1. electron-induced dipolar dissociation of gaseous CF$_{3}$CH$_{2}$I into H⁻ and CF$_{3}$CHI⁺, parent molecule: 1,1,1-trifluoro-2-iodoethane: CCSD(T)//ωB97X-D3(BJ) (remark: not checked against measurements) thermodynamic threshold energy at 0 K 12.32 eV
2. gas-phase dissociative electron attachment e⁻ + SiBr(OMe)2 → SiBr(OMe)⁻ + OCH3: CCSD(T)//ωB97X-D3(BJ) (remark: not checked against measurements) thermodynamic threshold energy at 0 K 2.32 eV
3. gas-phase dissociative electron attachment e⁻ + GaMe2(NH2) → GaMe2 + NH2⁻: ωB97M-V//ωB97X-D3(BJ) (remark: not checked against measurements) thermodynamic threshold energy at 0 K 3.31 eV
4. the gas-phase dissociative ionization e⁻ + SiFClI2 → SiFI2 + Cl⁺ + 2 e⁻: ωB97M-V//ωB97X-D3(BJ) (remark: not checked against measurements) thermodynamic threshold energy at 0 K 17.59 eV
5. the gas-phase dissociative ionization e⁻ + PtCl → Pt + Cl⁺ + 2 e⁻: B2GP-PLYP-D3(BJ)//ωB97X-D3(BJ) (remark: not checked against measurements; a ground state's spin is unsure) thermodynamic threshold energy at 0 K 16.14 eV
6. e + InF → In+ + F- + e (ion-pair production, gas phase): r²SCAN-D4//ωB97X-D3(BJ) (remark: not checked against measurements) thermodynamic threshold energy at 0 K 8.01 eV
7. gas-phase dissociative ionization e⁻ + SrMe2 → SrMe⁺ + CH3 + 2 e⁻: r²SCAN-D4//ωB97X-D3(BJ) (remark: not checked against measurements) thermodynamic threshold energy at 0 K 6.90 eV
8. fragmentation of an isolated GaH$_{3}$(AsH$_{3}$) molecule into GaH$_{3}$⁻ and AsH$_{3}$ upon electron attachment: CCSD(T)//ωB97X-D3(BJ) (remark: not checked against measurements) thermodynamic threshold energy at 0 K 0.06 eV
9. the gas-phase dissociative electron attachment e⁻ + Hguan → CH3CHNHC(N(CH3)2)NCH(CH3)2⁻ + CH3, parent molecule: N,N'-diisopropyl-N'',N''-dimethylguanidine: r²SCAN-D4//ωB97X-D3(BJ) (remark: not checked against measurements) thermodynamic threshold energy at 0 K 2.99 eV
10. IrF$_{2}$⁺ + OH⁻ channel in the electron-impact ion-pair dissociation of gas-phase IrF$_{2}$(OH): PBE0-D3(BJ)//ωB97X-D3(BJ) (remark: not checked against measurements) thermodynamic threshold energy at 0 K 11.47 eV
11. gas-phase dissociative electron attachment e⁻ + Ge(hmds) → Ge⁻ + hmds, hmds: bis(trimethylsilyl)amido: r²SCAN-D4//ωB97X-D3(BJ) (remark: not checked against measurements) thermodynamic threshold energy at 0 K 2.24 eV
12. gas-phase dissociative ionization e⁻ + Ru(chd) → Ru⁺ + chd + 2 e⁻, chd: 1,3-cyclohexadiene: CCSD(T)//ωB97X-D3(BJ) (remark: not checked against measurements; a large triples correction; an atom's spin-orbit lowering may be too small) thermodynamic threshold energy at 0 K 9.73 eV
13. dissociative electron attachment to gas-phase InF$_{2}$Br yielding F⁻ and InFBr: PBE0-D3(BJ)//ωB97X-D3(BJ) (remark: not checked against measurements) thermodynamic threshold energy at 0 K 1.02 eV
14. gas-phase dissociative electron attachment e⁻ + In(EtCp)Me → InMe + EtCp⁻: B2GP-PLYP-D3(BJ)//ωB97X-D3(BJ) (remark: not checked against measurements) thermodynamic threshold energy at 0 K -0.51 eV
15. gas-phase ion-pair formation e⁻ + Hthd → (CH3)3CCCHC(O)C(CH3)3⁺ + OH⁻ + e⁻, parent molecule: 2,2,6,6-tetramethyl-3,5-heptanedione (enol): PBE0-D3(BJ)//ωB97X-D3(BJ) (remark: not checked against measurements) thermodynamic threshold energy at 0 K 10.43 eV
16. the gas-phase dissociative ionization e⁻ + Te(OH)(OMe) → Te(OH)⁺ + OCH3 + 2 e⁻: PBE0-D3(BJ)//ωB97X-D3(BJ) (remark: not checked against measurements) thermodynamic threshold energy at 0 K 10.78 eV
17. ionizing electron–HC$_{3}$N collision producing NCC + CH⁺ + 2e in the gas phase, parent molecule: cyanoacetylene: B2GP-PLYP-D3(BJ)//ωB97X-D3(BJ) (remark: this method's mean absolute error is over its lab check's limit) thermodynamic threshold energy at 0 K 20.14 eV
18. WBr⁺ + Cl + 2e⁻ channel in electron ionization of gaseous WClBr: ωB97M-V//ωB97X-D3(BJ) (remark: not checked against measurements; a ground state's spin is unsure) thermodynamic threshold energy at 0 K 12.36 eV
19. gas-phase dissociative electron attachment e⁻ + ZnMe(SH) → ZnMe⁻ + SH: ωB97M-V//ωB97X-D3(BJ) (remark: not checked against measurements) thermodynamic threshold energy at 0 K 2.91 eV
20. the gas-phase dissociative ionization e⁻ + CH2FCF2 → CH2=CF2 + F⁺ + 2 e⁻, parent molecule: 1,1,2-trifluoroethyl radical: PBE0-D3(BJ)//ωB97X-D3(BJ) (remark: not checked against measurements) thermodynamic threshold energy at 0 K 19.50 eV
21. electron-induced dipolar dissociation of gaseous GeFBr$_{3}$ into F⁻ and GeBr$_{3}$⁺: ωB97M-V//ωB97X-D3(BJ) (remark: not checked against measurements) thermodynamic threshold energy at 0 K 9.72 eV
22. dissociative electron attachment to gas-phase TeO$_{2}$ yielding TeO⁻ + O: ωB97M-V//ωB97X-D3(BJ) (remark: not checked against measurements; unsure, as CCSD(T) disagrees) thermodynamic threshold energy at 0 K 1.83 eV
23. gas-phase dissociative ionization e⁻ + RuCp(CO) → Ru(CO) + Cp⁺ + 2 e⁻: ωB97M-V//ωB97X-D3(BJ) (remark: not checked against measurements) thermodynamic threshold energy at 0 K 11.88 eV
24. gas-phase dissociative ionization e⁻ + GaCpMe2 → GaMe2⁺ + Cp + 2 e⁻: B2GP-PLYP-D3(BJ)//ωB97X-D3(BJ) (remark: not checked against measurements) thermodynamic threshold energy at 0 K 8.93 eV